[r2SCAN] KPaO₃ (R-3c, #167), (12-32) surface: surface energy = 1.14 J m⁻²
[r²SCAN+rVV10] YGe₃ (Cmcm, #63), (111) surface: surface energy = 1.18 J m⁻²
[r²SCAN+rVV10] KNaAl₂Te₄ (P4/mcc, #124), (100) surface: surface energy = 0.29 J m⁻²
[r²SCAN+rVV10] ZnInGeN3 (C2221), (310) surface: surface energy = 1.92 J m⁻²
[r2SCAN] NiP (Pbca, #61), (111) surface, spin-restricted: surface energy = 1.29 J m⁻²
[r2SCAN] Y₅SiS₄ (I4/m, #87), (110) surface: surface energy = 0.95 J m⁻²
[r2SCAN] Ca₃La₃In₂ (R-3m, #166), (0001) surface: surface energy = 0.67 J m⁻²
[r2SCAN] WC-type HfS, (20-21) surface: surface energy = 1.88 J m⁻²